Calculated properties

Task: estimate the PBEsol on HSE06 geometries result for an O vacancy (charge 0; 5.1 Å into the amorphous Al2O3 from the interface; nearest its centre are Al at 1.5 Å, Al at 2.0 Å and Al at 2.1 Å) in a stack of all-amorphous Al2O3-on-InGaZnO4 stack (remark: atoms' shifts narrowly missed their lab check; one small model of the interface).
Answer: change in initial-state O 1s binding energy caused by the defect at one atom 2.6 Å from its centre 0.05 eV, initial-state O 1s core-level shift (CLS) in binding energy due to the defect for a single atom at 2.7 Å from its centre (lower in value of 2 inequivalent sites there) 0.06 eV, initial-state contribution to the defect-induced O 1s binding-energy shift ΔE_B of an individual atom 2.7 Å from the defect center (algebraically higher of 2 distinct shifts at that distance) 0.22 eV, change in initial-state O 1s binding energy caused by the defect at one atom 2.8 Å from its centre 0.20 eV, change in initial-state O 1s binding energy caused by the defect at one atom 2.9 Å from its centre 0.05 eV and change in initial-state O 1s binding energy caused by the defect at one atom 3.0 Å from its centre 0.12 eV